DFT results

PET-OMat-S (machine-learned potential) predicts that ZrTa2C3 (I4/mmm) has a ΔHf of -0.75 eV per atom.

MACE-MPA-0 (machine-learned potential) gives OsO2 (P42/mnm) a lowest ω_opt(Γ) (< 0 if imaginary) of 102.8 cm⁻¹.